Computed values

Fm-3m PbSe(100) on P63cm GdInO3(10-10) was studied in r2SCAN+rVV10, where its interfacial work of separation equals 1.20 J m⁻², its shortest nearest-neighbor distance across the interface equals 2.34 angstrom and its interfacial dipole energy equals 0.873 eV.
Fd-3m PrPt2(110) on Pnma YF3(010) was studied in r2SCAN+rVV10 (remark: this method failed a lab check: work of separation), where its interfacial work of separation equals 0.971 J m⁻².
Within r2SCAN+rVV10, K2Pt(110) on InP(110) is found to have an interfacial work of separation of 1.09 J m⁻², a shortest nearest-neighbor distance across the interface of 2.30 angstrom and an interfacial dipole energy of -2.46 eV.
Within r2SCAN+rVV10, Cmcm Zr3AlN(010) on P6422 TaSi2(10-10) is found to have an interfacial work of separation of 4.07 J m⁻², a shortest nearest-neighbor distance across the interface of 2.56 angstrom and a ΔΦ (Zr3AlN relative to TaSi2) of -0.564 eV.
cubic SrZrO3(110) on MgWO4(110) was studied in r2SCAN+rVV10, where its interfacial work of separation equals 1.36 J m⁻², its shortest nearest-neighbor distance across the interface equals 1.89 angstrom and its interfacial dipole energy equals -0.347 eV.
Within r2SCAN+rVV10, SrHfO3(001) on ZnAl2O4(110) is found to have an interfacial work of separation of 3.02 J m⁻², a shortest nearest-neighbor distance across the interface of 1.81 angstrom and an interfacial dipole energy of -1.21 eV.
Within r2SCAN+rVV10, Pmmn Cu3Al(001) on P4/mmm Ca3BN3(110) (remark: this method failed a lab check: work of separation) is found to have an interfacial work of separation of 1.52 J m⁻².
Within r2SCAN+rVV10, the ZrO2(001) (tetragonal zirconia structure)/Sn(100) interface (remark: this method failed a lab check: a work of adhesion's change between two substrates) is found to have an interfacial work of separation of 0.460 J m⁻², a work of adhesion (capped at twice the metal surface energy) of 0.459 J m⁻² and a Young's contact angle of 103 °.
CeO2(111) on hexagonal BN(0001) was studied in r2SCAN+rVV10, where its interfacial work of separation equals 0.365 J m⁻², its shortest nearest-neighbor distance across the interface equals 1.56 angstrom and its interfacial dipole energy equals -0.674 eV.
Within r2SCAN+rVV10, SrAgP(0001) on Al5C3N(0001) is found to have an interfacial work of separation of 0.546 J m⁻², a shortest nearest-neighbor distance across the interface of 2.90 angstrom and an interfacial dipole energy of -0.720 eV.
Within r2SCAN+rVV10, Ni3B(010) on Sr2Nb5O9(001) is found to have an interfacial work of separation of 2.25 J m⁻², a shortest nearest-neighbor distance across the interface of 1.89 angstrom and a ΔΦ (Ni3B relative to Sr2Nb5O9) of 1.41 eV.
Within r2SCAN+rVV10, InAs(110) on ZnRh2O4(110) is found to have an interfacial work of separation of 2.13 J m⁻², a shortest nearest-neighbor distance across the interface of 2.12 angstrom and an interfacial dipole energy of -0.839 eV.